| Compound | Symmetry | Theory | E(VB) − E(VB−1) [eV] |
|---|---|---|---|
| TlYSe2 | P6_3/mmc | r²SCAN+rVV10 | 0.85 |